We ran DFT-r2SCAN on CrCo2Ge (P4/mmm, no. 123) (-0.8% biaxial strain in the (110) plane) and found that its electronic DOS in a window of about ±0.2 eV centered on the Fermi energy is 0.413 states/eV per atom, its avg. Fermi velocity vF is 3.015 10⁵ m/s, its spin polarization around the Fermi energy is 85.74 %, its maximum site-projected spin moment is 2.306 μB, its strain energy is 1.401 meV per atom and its average of the two in-plane principal stresses (tension taken as positive) is -2.256 GPa. When NbNi7 (Fm-3m) is calculated with DFT-PBEsol (remark: doubtful), the electronic DOS in a window of about ±0.2 eV centered on the Fermi energy is 1.332 states/eV per atom, the spin polarization around the Fermi energy is -13.37 % and the maximum site-projected spin moment is 0.197 μB. When Ru3PtNi2 (P3m1, no. 156) is calculated with DFT-HSE06, the electronic DOS in a window of about ±0.2 eV centered on the Fermi energy is 0.474 states/eV per atom, the spin polarization around the Fermi energy is -9.88 % and the maximum site-projected spin moment is 1.313 μB. When CeSF (cerium fluorosulfide) (P4/nmm, no. 129) (+1.5% biaxial strain in the (001) plane) is calculated with DFT-PBEsol (remark: doubtful), the electronic DOS in a window of about ±0.2 eV centered on the Fermi energy is 2.498 states/eV per atom. We ran WC on ScRhPtSn (I-4m2, no. 119) and found that its electronic DOS in a window of about ±0.2 eV centered on the Fermi energy is 0.447 states/eV per atom and its avg. Fermi velocity vF is 2.804 10⁵ m/s. When CaZnGe (P63/mmc, no. 194) is calculated with DFT (LDA), the electronic DOS in a window of about ±0.2 eV centered on the Fermi energy is 0.244 states/eV per atom. We ran MVS on Ga5N3Sb2 (R3m, no. 160) and found that its electronic DOS in a window of about ±0.2 eV centered on the Fermi energy is 0.184 states/eV per atom. When TaPd2Al (P63/mmc, no. 194) is calculated with DFT-PBEsol, the electronic DOS in a window of about ±0.2 eV centered on the Fermi energy is 0.604 states/eV per atom. We ran DFT (LDA) on ordered GaAs0.5Sb0.5 (R3m, no. 160) and found that its electronic DOS in a window of about ±0.2 eV centered on the Fermi energy is 0.032 states/eV per atom. When Au4BSi (C2/m, no. 12) (on the lattice of Pt4BSi) is calculated with DFT-HSE06, the electronic DOS in a window of about ±0.2 eV centered on the Fermi energy is 0.288 states/eV per atom. We ran DFT-r2SCAN on ordered Mg0.5Zn1.5La (P4/mmm, no. 123) and found that its electronic DOS in a window of about ±0.2 eV centered on the Fermi energy is 0.770 states/eV per atom. We ran DFT-PBEsol on Hf2Ru3Ni4 (C2/m) and found that its electronic DOS in a window of about ±0.2 eV centered on the Fermi energy is 0.801 states/eV per atom. When LuPd5Al2 (I4/mmm, no. 139) is calculated with DFT-r2SCAN, the electronic DOS in a window of about ±0.2 eV centered on the Fermi energy is 0.248 states/eV per atom. When NbRh2 (Fd-3m) (on the lattice of NbCo2) is calculated with r2SCAN-L, the electronic DOS in a window of about ±0.2 eV centered on the Fermi energy is 1.153 states/eV per atom. When Cu2HgGeSe2Te2 (C2, no. 5) is calculated with DFT-r2SCAN, the electronic DOS in a window of about ±0.2 eV centered on the Fermi energy is 0.032 states/eV per atom. We ran DFT-PBEsol on Ca2Pt2Al (Immm) and found that its electronic DOS in a window of about ±0.2 eV centered on the Fermi energy is 0.429 states/eV per atom.